* beta-tin Si [I41/amd], (110) surface, 11.9 Å film: DFT-LDA (remark: doubtful: it includes the strain energy of another functional's geometry) surface energy γ 1.38 J/m²; vs experiment: Si (Fd-3m): surface energy = 1.81 J/m² (single crystal, (110) face, double cantilever beam)
* orthorhombic Al2As4Ga3Sb [Imm2], (010) surface, 8.3 Å film: PET-OMAD-S (machine-learned potential) surface energy γ 0.63 J/m²
* hexagonal AuCuSn2 [P-6m2], (11-20) surface, 10.8 Å film: DFT (PBEsol) (remark: doubtful: it includes the strain energy of another functional's geometry) surface energy γ 0.96 J/m²
* scheelite calcium wolframate, (001) surface, 5.8 Å film: SCAN (remark: doubtful: it includes the strain energy of another functional's geometry) surface energy γ 0.59 J/m²
* B2NP [R3m], (11-20) surface, 5.8 Å film: DFT (PBEsol) (remark: doubtful: it includes the strain energy of another functional's geometry) surface energy γ 0.21 J/m²
* B2 NiAl [Pm-3m], (110) surface, 4.1 Å film: DFT (PBEsol) (remark: doubtful: it includes the strain energy of another functional's geometry) surface energy γ 1.90 J/m²
* SrZn2N2 [P2/m], (110) surface, 10.2 Å film: r2SCAN+D3(BJ) (remark: doubtful: it includes the strain energy of another functional's geometry) surface energy γ 0.35 J/m²
* orthorhombic CoFe [Imma], (001) surface, 15.9 Å film: EAM (force field) surface energy γ 1.77 J/m²
* cassiterite (tin(IV) oxide), (001) surface, 6.5 Å film: DFT (PBE) surface energy γ 1.62 J/m²
* low cristobalite (silicon(IV) oxide), (001) surface, 8.8 Å film: DFT (PBE) surface energy γ 1.89 J/m²; vs experiment: SiO2 (amorphous): mean surface energy = 0.26 J/m² (296 K, total surface energy, anhydrous, heat of solution)
* Li2HOI [Pnma], (001) surface, 9.9 Å film: SevenNet-l3i5 (machine-learned potential) surface energy γ 0.21 J/m²
* hexagonal C2SiW [P63mc], (11-20) surface, 7.8 Å film: SevenNet-l3i5 (machine-learned potential) surface energy γ 2.61 J/m²